Calculated properties

At the DFT (r2SCAN) level, the (001) surface of orthorhombic CaSrZn (space group Pnma) shows a work function of 2.59 eV.
According to DFT (r2SCAN), orthorhombic BaCuTe3Y (space group Cmcm) has a r2SCAN high-frequency relative permittivity of 7.97.
At the hybrid DFT (HSE06) level, trigonal GeIO6Rb (space group P312) shows a calculated minimum direct band gap of 4.86 eV, a bandgap calculated with spin–orbit coupling (SOC) of 4.75 eV, a crystal density of 4.47 g/cm3 and a ΔE vs. competing phases of 16 meV/atom.
According to DFT (PBEsol), LaIr2As2 (space group P4/nmm) has a bulk modulus B0 of 169 GPa.
According to DFT (r2SCAN), orthorhombic ordered Ga0.5Al0.5N (space group Pna21) (temperature: 300) has a phonon thermal conductivity along the c axis at 300 K from r2SCAN Boltzmann transport calculations of 109.07 W m⁻¹ K⁻¹.
According to DFT (r2SCAN), orthorhombic GeHLa (space group Pnma) has a crystal density of 6.39 g/cm3, a ΔE vs. competing phases of 15 meV/atom, an energy of cohesion of 4.26 eV per atom and a DOS at the Fermi level of 0.13 per eV per atom.
According to DFT (r2SCAN), the (10-10) surface of hexagonal Pb3Y5 (space group P63/mcm) has a work function of 4.21 eV.
At the r²SCAN, quasi-harmonic to first order level, orthorhombic C2TlZr4 (space group Cmcm) shows a r²SCAN orientation-averaged coefficient of linear thermal expansion at 300 K of 7.1 ×10⁻⁶ K⁻¹, a r2SCAN average linear TEC in the range 300–1000 K of 7.78 ×10⁻⁶ K⁻¹, a Grüneisen γ (300 K, r²SCAN) of 1.54 and an αV BT (300 K, r²SCAN) of 3.19 MPa/K.